r2SCAN run on LiNbO3-type ZnTiO3 (R3c), -4.5% uniaxial strain along [0001], other dimensions held finished: mean distance to the nearest neighbour = 1.882 Å, shortest distance from Ti to its first shell of neighbours = 1.858 Å, longest distance from Ti to its first shell of neighbours = 1.858 Å
HSE06 run on VAgZn2 (P4/mmm) (remark: without LO-TO splitting) finished: top optical phonon = 231 cm⁻¹